DFT results

crystal	space group	functional	result	experiment
Nb$_{5}$Al$_{4}$C$_{8}$	R-3m	r2SCAN	ρ 5.80 g/cm^3; decomposition energy (negative if stable) 45 meV per atom; cohesion energy 6.74 eV per atom; total density of states (TDOS) at E$_{F}$ 0.28 per eV per atom	-
MnF$_{4}$	Pmmn	r2SCAN+U	ρ 3.72 g/cm^3; decomposition energy (negative if stable) 7 meV per atom	-
Tc2N	P63/mmc	PBEsol	ρ 10.60 g/cm^3; total density of states (TDOS) at E$_{F}$ 0.47 per eV per atom	-
TaB	Pnma	PBE	ρ 14.00 g/cm^3; decomposition energy (negative if stable) 4 meV per atom; cohesion energy 8.01 eV per atom; total density of states (TDOS) at E$_{F}$ 0.20 per eV per atom	TaB (orthorhombic, Cmcm): density 14.29 g/cm³ (theoretical density)